* SiO2/Si(001) (model 4), Si dangling bond (backed by three Si, a centre of the Pb family) near the interface, 1.3 Å into the Si from interface 1, total charge 0, reaction: Si• + H2 → Si-H + H: r2SCAN+rVV10 (remark: one path at one site in one model; the released atom ends up bonded, not free; the same calculation in HSE06 missed its lab check) E_a,fwd 0.53 eV, backward barrier 0.39 eV, reaction energy, ΔE 0.14 eV
* La-doped HfO2/SiO2 on Si(001), O atom (bonded to 2 Si at 1.61 to 1.68 Å with an angle of 132°; 1.6 Å from the defect's centre; 0.1 Å into the Si from the Si/SiO2 interface at the channel's lower face) at a Si dangling bond (backed by two Si and one O) (charge +1; 0.9 Å into the Si from the Si/SiO2 interface at the channel's lower face) in a stack: HSE06 ΔSCF (remark: atoms' shifts narrowly missed their lab check; one small model of the interface; includes this model's interface dipole) O 1s core-level shift relative to the mean binding energy inside the defect-free amorphous SiO2 on the channel's upper face -0.46 eV
* O vacancy with added H near the interface of amorphous Al2O3 on β-Ga2O3(-201), a-Al2O3 side of interface 1, d = 1.1 Å: HISS (remark: one site in one model; the passivant doesn't stay bonded at the defect; a nearby site is lower; a lower state of another sort isn't counted; the same calculation in HSE06 missed its lab check) E(+3/+1) − E_V(β-Ga2O3) 3.43 eV
* gas-phase dissociative electron attachment e⁻ + CuCp(SMe2) → Cu(SMe2) + Cp⁻: ωB97M-V//ωB97X-D3(BJ) (remark: not checked against measurements) thermochemical threshold E_th(0 K) 1.64 eV
* F on O's site in a stack of amorphous HfO2 between Ru(0001) electrodes, interface #1, 9.1 Å from the electrode's outermost atomic layer, in amorphous HfO2, CN = 3 (Hf), 10.5×10¹³/cm²: LAK (remark: one site in one model; includes a wider rearrangement of the stack; not checked against measurements) formation energy with E_F at the electrode Fermi level, relative to F2 and O2 molecules -1.34 eV
* a free-standing (101) film of 6 cation layers cut from tetragonal (P42/nmc) HfO2, indexed on a 3.6 × 3.6 × 5.2 Å cell, 1×2 cell, bare, doped with 2 Al for Hf and 1 O vacancy per 89 Å² cell, dopants in the second cation layer: LDA on r2SCAN+rVV10 geometries (remark: the same calculation in r2SCAN+rVV10 missed its lab check; the doped film is only metastable; the doped film is only metastable with the dopants in the middle) energy of segregation from the centre of the film (negative if exothermic) -0.438 eV per Al
* single Rh atom on free-standing graphene with a six-atom vacancy (one ring removed) whose 6 edge atoms are each terminated by one F: HSE06+rVV10 on r2SCAN+rVV10 geometries (remark: not checked against measurements; a trap on the path costs more to leave) cross-layer diffusion barrier starting at the landing site 1.86 eV
* hexagonal La2O3, hafnium on the lanthanum site (Hf_La), lowest-energy structure taken separately for each charge: HSE (remark: not checked against measurements) charge-state transition level (+/−) referenced to the VBM 4.90 eV, pressure coefficient of the (+1/-1) transition level relative to the valence band maximum 0 meV/GPa, rate of change with pressure of E_C − E_T for the (+1/-1) level 5 meV/GPa
* Ru (P63/mmc), hydrogen interstitial defect (H_i), supercell size: 96 sites: r²SCAN largest eigenvalue of the elastic dipole tensor 4.8 eV
* Si27C18O45H54 model of porous organosilicate glass (SiCOH) with two methyls for every three silicon atoms, reaction Si-O + HF → Si-F + H-O of one molecule with one Si-O bond, min. found across such bonds: r2SCAN+rVV10 (remark: this method missed its lab check on reaction energies; the glass is a bond-switching model) ΔE_rxn (vs. free molecule + empty glass, negative = favourable) -0.67 eV
* reaction Al(N(CH3)2)* + H* → Al* + HN(CH3)2* on Al-terminated Al3Ti(110): RPBE//rev-vdW-DF2 (remark: the saddle is only one stage's, and another may be higher; a lower minimum lies just before the saddle; DFT didn't follow the whole path) ΔE‡ from the separately adsorbed reactants 0.97 eV
* ScRu3C (Pm-3m): PBEsol + Boltzmann transport (remark: the same calculation in r2SCAN missed its lab check) phonon contribution to the electrical resistivity at 295 K 17.1 μΩ-cm, phonon contribution to the electrical resistivity at 373 K 22.7 μΩ-cm, phonon contribution to the electrical resistivity at 673 K 42.7 μΩ-cm
* zinc-blende GeSi (F-43m), cadmium on the germanium site (Cd_Ge): DD-RSH-CAM (remark: a charge may not be stable) lowest stable charge state -2 e
* zinc-blende GaAs, hydrogen on the arsenic site (H_As), growth conditions chosen to minimise the dopant's formation energy, chemical potentials of -0.71 eV (H) and -0.9 eV (As) referenced to the elements: r2SCAN with HSE06 band edges (remark: not checked against measurements) formation energy with the Fermi level at midgap 3.16 eV
* amorphous Si3N4 with 4.3 NH2 and 4.3 NH per nm², reaction CH3O3S* + H2 → MeSO3H + H* at a full inhibitor layer of methanesulfonic acid (bound by MeSO3H + NH2* → CH3SO3* + NH3; 3.4 per nm²), 1.16 nm² cell: r2SCAN+rVV10 (remark: one patch of a glass that a learned potential made; the slab has a lower form) d_TS(H–O) of the bond formed in the reaction 1.24 Å, d_TS(H–Si) of the bond formed in the reaction 1.67 Å, H-H separation in the transition state, bond broken in the reaction 0.95 Å, d_TS(O–Si) of the bond cleaved in the reaction 1.91 Å, lower bound on the imaginary frequency along the reaction coordinate at the transition state 667 cm-1, zero-point energy difference between the transition state and the separated reactants 0.14 eV
* amorphous SiO2 with 4.1 OH per nm², etch step (*O)SiF3 + SF4(g) → *OSF3 + SiF4(g) (SF4 breaking the last Si-O back bond; once the site has reacted with 2 HF), at the Si that starts bonded to F at 1.56, F at 1.57, F at 1.57 and O at 1.60 Å, whose 1.60 Å bond breaks, 1.45 nm² cell: HSE06-D3(BJ)//r2SCAN+rVV10 with a CCSD(T) cluster correction (remark: r2SCAN+rVV10 missed its lab check on barriers; one patch of a glass that a learned potential made; one site of one small amorphous model; the surface is metastable, as it has a lower form) activation energy from the adsorbed state 0.61 eV, saddle-point energy relative to the separated-reactant asymptote 0.20 eV, reverse barrier from an intermediate 0.15 eV
* 4H-SiC, complex of scandium on the silicon site and the carbon self-interstitial (Sc_Si–C_i), 4H polytype, charge -2, Cs symmetry, local vibrational mode: the 2nd highest of 3, mainly a stretch of Si-C: HSE06 at r2SCAN's lattice harmonic vibrational wavenumber 1051 cm-1
* O vacancy in low-density a-InGaZnO4 (density 5.24 g/cm³), sample average, E_F set to the CBM, μ = ½E(O2): HISS (remark: a learned potential made the glass; not checked against measurements) formation energy E^f[X^q] of the lowest-energy site, q = +2 3.22 eV, formation energy E^f[X^q] of the lowest-energy site, q = 0 2.68 eV
* gaseous SbH(NHMe)2, name: hydridobis(methylamido)antimony: binary-encounter-Bethe (BEB) theory on Hartree-Fock orbitals with an ωB97M-V threshold (remark: not checked against measurements) total electron-impact ionization cross section at 70 eV 15.9 Å², total electron-impact ionization cross section at 100 eV 15.2 Å², total electron-impact ionization cross section at 200 eV 11.8 Å², total electron-impact ionization cross section at 500 eV 6.78 Å², total electron-impact ionization cross section at 1000 eV 4.07 Å²
* polar orthorhombic ZrO2 (space group Pca2₁), (001) thin film, +3% biaxial misfit strain, collective polarization reversal with the roles of the polar and spacer layers interchanged: r2SCAN+rVV10 (remark: not checked against measurements) spontaneous polarization P_s (half the switched charge along c) 40.2 μC/cm2
* 180° domain wall on the (010) plane of Pca2_1 Hf0.5Zr0.5O2, with the tetragonal pattern reversed and the polar layers in register, which is locally Pbca, cations ordered in planes that alternate along c, at -3% biaxial strain across the polar axis: r2SCAN+rVV10 (remark: not checked against measurements) domain wall formation energy (DWE) -90.6 mJ/m², E_b for whole-wall migration by one step, oxygen staying within its cation tetrahedron 423.4 mJ/m², zero-barrier field for whole-wall motion (T = 0 K, oxygen remaining in its tetrahedral cation cage) 25 MV/cm, polarization discontinuity across the wall, O retained in its cation tetrahedron 127.5 μC/cm2, wall-normal expansion -4 pm
* aqueous cleavage of the Si-O bond of Si(CH2NH2)(OH)2-OSiH3 (a cluster model of a low-k film or a silane's monolayer) by HF, 3 additional explicit water molecules, 1 M etchant, associative mechanism: LC-ωPBE-D3(BJ)/SMD//B3LYP-D4 (remark: this method missed its lab check) G(reactant complex) − G(separated reactants) at 25 °C -53.6 kJ/mol, first transition-state free energy referenced to the reactants at infinite separation (silicon–fluorine bond formation, 25 °C) -24.3 kJ/mol, G_rel of the intermediate (adduct, 25 °C, separated reactants as reference) -41.8 kJ/mol, ΔG_TS2 relative to the free reactants (Si-O breaking, T = 25 °C) 0.5 kJ/mol, product-complex free energy at 25 °C, referenced to the free reactants -27.0 kJ/mol
* amorphous In-Ga oxide (In:Ga = 1:2), O atom (bonded to 2 In and 1 Ga; 2.98 Å from the defect) at interstitial H (charge -1; as a hydroxyl; nearest metals Ga at 2.5 Å, In at 2.6 Å, Ga at 2.6 Å, In at 2.8 Å and Ga at 2.9 Å): r²SCAN (remark: not checked against measurements; a learned potential made the glass; metals trap two of the electrons, and in HSE06 such forms are almost never as stable as charge +1; includes a lasting rearrangement of the glass; without the cell's charged background, about 0.2 eV higher per unit of positive charge; with the core hole its sign may differ) O 1s BE shift (initial state only) vs. mean O BE of the defect-free film -0.84 eV, O 1s binding energy shift in the initial-state approximation, relative to the same atom without the defect -0.19 eV
* gallium zinc oxide (amorphous, 1 Ga per 2 Zn), O atom (bonded to 1 Ga and 2 Zn; 3.13 Å from the defect) at interstitial H (charge -1; as H on metal; nearest metals Zn at 1.6 Å, Zn at 1.6 Å, Zn at 2.6 Å, Zn at 2.8 Å and Zn at 3.5 Å): r²SCAN (remark: such values missed their lab check; a learned potential made the glass; usually not the lowest form at this charge; includes a lasting rearrangement of the glass) NQCC C_Q for ¹⁷O 4.87 MHz, quadrupolar asymmetry parameter η_Q 0.55
* a-InGaZnO (In:Ga:Zn = 1:1:2), In atom (with a share of the trapped electrons; neighbours O at 2.14, 2.15 and 2.26 Å; nearest metal Zn at 2.53 Å; 2.33 Å from the defect) at an O vacancy holding one H (charge -1; as H on metal; the missing O was bonded to 1 In, 1 Ga and 2 Zn; nearest metals Zn at 2.1 Å, In at 2.3 Å, Zn at 2.3 Å, Ga at 2.5 Å and Ga at 3.4 Å): LAK ΔSCF on r2SCAN geometries (remark: not checked against measurements; a learned potential made the glass; metals trap two of the electrons, and in HSE06 such forms are almost never as stable as charge +1; includes a lasting rearrangement of the glass; without the cell's charged background, about 0.2 eV higher per unit of positive charge) In 3d core-level shift (CLS) from the mean In binding energy in the pristine film -0.16 eV
* O atom loss from gas-phase RuO(OH)2⁻ to give Ru(OH)2⁻: ωB97M-V//ωB97X-D3(BJ) (remark: not checked against measurements) D(0 K) 5.05 eV
* reactant complex of the gas-phase addition Ta((CH3)3CN)(N(CH3)2)3 + N2H4 → Ta((CH3)3CNH)(N(CH3)2)3(NH2NH), multiplicity = 1: ωB97X-D3(BJ) molar entropy at 298 K and 1 bar referenced to the isolated reactants -162.7 J/(mol K), Hirshfeld group charge Q of the atoms originating from the first reactant -0.19 e
* Mo2N (I41/amd): PBEsol on rescaled r2SCAN geometries (remark: not checked against measurements) bulk ballistic G/A along [110] (T = 300 K) 0.935 ×10¹⁵ S/m²
* the gas-phase reaction Rh(Me-amd)3 + H2 → RhH(Me-amd)2 + HMe-amd, Me-amd: N,N'-dimethylacetamidinato: r2SCAN-D4//PBE0-D3(BJ) (remark: not checked against measurements) reaction enthalpy ΔH_r at T = 298 K 48.3 kJ/mol
* dissociation of adsorbed CH3CH(OH)CH2NCH2 into adsorbed CH3CH(O)CH2NCH2 and an adsorbed H atom on Ni-terminated δ-Ni2Si(100) (axes b < a < c): RPBE//rev-vdW-DF2 reaction barrier measured from the adsorbed reactant 1.20 eV, saddle-point energy with respect to the gaseous reactant 0.46 eV
* Mo(110) surface with a 1/2 ML (2×1) oxygen overlayer in threefold sites, surface Mo atom (bonded to O, H and 10 Mo, and to F of the adsorbate; 1.2 Å below the adsorbate-free surface's top heavy atom) beside reacted HF (split into F (on Mo) and H (on Mo)), adsorption density 0.89 nm⁻²: r2SCAN+rVV10 (remark: other products may be lower) molybdenum–oxygen bond length 1.98 Å, molybdenum–hydrogen bond length 2.08 Å, d_min(Mo–Mo) 2.63 Å, length of the longest molybdenum–molybdenum bond 3.20 Å, Mo–F bond length to the adsorbate 2.29 Å
* HfSiO4 (I41/amd), vacancy of O, net spin 0 μB at charge 0 and 1 μB at charge -1: r²SCAN (remark: one charge is never the lowest (negative U); such values missed their lab check) lattice relaxation energy in charge state 0, starting from the relaxed structure of charge state -1 1.53 eV, Huang–Rhys factor S for relaxation in charge state 0 from the geometry of charge state -1 61, 1D effective phonon energy ħΩ, charge 0, 0/-1 CCD 21 meV, 1D effective phonon energy ħΩ, charge -1, 0/-1 CCD 17 meV, 0 K emission peak width (FWHM) for capture of a VBM hole by the -1 charge state 0.53 eV